With HSE06 on r2SCAN geometries, we obtain for C2/m β-Ga₂O₃ with 8.33% Ta-for-Ga substitution (3.2×10²¹ dopants per cm³) (periodic array of neutral dopants, site beside 6 O, at the undoped r2SCAN lattice, no spin-orbit coupling) (remark: not checked against measurements; one dopant per cell can't show mixed charge states; dopant states pin the Fermi level, so the carrier count is an estimate) a number of delocalised electrons contributed per dopant of 0.64.
With HSE06 on r2SCAN geometries, we obtain for the P63mc phase of ZnO incorporating 1.2×10²¹ B atoms per cm³ in place of 2.78% of its Zn atoms (periodic array of neutral dopants, at the undoped r2SCAN lattice, no spin-orbit coupling) (remark: not checked against measurements) a number of delocalised electrons contributed per dopant of 1 and a calculated bandgap of the undoped material of 2.514 eV.